## orthorhombic Sr3NiO5 in Immm
r2SCAN+U results
remark: the magnetic order is undecided
magnetization M: 0.0 μ_B/atom

## Hg2Zn3Te5 in Cmc21
r2SCAN+rVV10 results
magnetization M: 0.0 μ_B/atom

## monoclinic Fe2Au5As3 in Pm
r2SCAN+rVV10 results
remark: the magnetic order is undecided
magnetization M: 0.2 μ_B/atom

## CrNbO5 in P1
r2SCAN+U+rVV10 results
remark: the magnetic order is undecided
magnetization M: 0.0 μ_B/atom

## TiCo2Be in P4/mmm
r2SCAN meta-GGA results
magnetization M: 0.0 μ_B/atom

## monoclinic Mn2GeWO6 in P21/c
HSE06 hybrid DFT results
magnetization M: 0.8 μ_B/atom

## orthorhombic Co3ZrO5 in Pca21
r2SCAN+U results
magnetization M: 0.0 μ_B/atom

## rhombohedral Cu2SiO4 in R-3
r2SCAN+U results
magnetization M: 0.0 μ_B/atom

## monoclinic KAgCuF6 in C2/c
r2SCAN+rVV10 results
magnetization M: 0.0 μ_B/atom

## cubic BaAs2O6 in Fd-3m
r2SCAN meta-GGA results
magnetization M: 0.0 μ_B/atom

## monoclinic In4AlN5 in P21
r2SCAN meta-GGA results
magnetization M: 0.0 μ_B/atom

## cubic Bi2Sn3Te3 in Pm-3m
r2SCAN+rVV10 results
magnetization M: 0.0 μ_B/atom

## tetragonal CrNb12O9 in I4mm
r2SCANh results
magnetization M: 0.0 μ_B/atom

## monoclinic Ta7Si in P2/m
r2SCAN meta-GGA results
magnetization M: 0.0 μ_B/atom

## MgCoC in P3m1
r2SCAN meta-GGA results
remark: the magnetic order is undecided
magnetization M: 0.5 μ_B/atom

## monoclinic FeSbO4 in P21/c
r2SCAN+U results
magnetization M: 0.0 μ_B/atom

## orthorhombic MnSe2 in Pnnm
r2SCAN+rVV10 results
magnetization M: 0.0 μ_B/atom
experiment: MnSe2 (P-3m1): saturation moment per atom = 1.3 μB (monolayer, film, approximate, MBE-grown on GaSe-seeded GaAs)

## Ge2Sb2Te2Se3 in P3m1
vdW-DF3-opt2 results
magnetization M: 0.0 μ_B/atom

## monoclinic CaAgTe2 in C2/m
r2SCAN meta-GGA results
magnetization M: 0.0 μ_B/atom

## rutile TiO2
r2SCAN+rVV10 results
magnetization M: 0.0 μ_B/atom

## triclinic Mg3FeInN4 in P1
r2SCAN meta-GGA results
magnetization M: 0.0 μ_B/atom

## tetragonal YVO4 in I41/amd
r2SCAN+rVV10 results
magnetization M: 0.0 μ_B/atom

## cubic La21Fe8C12Sb7 in Fm-3m
r2SCAN meta-GGA results
magnetization M: 0.0 μ_B/atom

## FePd3Ge4 in Pm
DFT (PBEsol) results
remark: the magnetic order is undecided
magnetization M: 0.0 μ_B/atom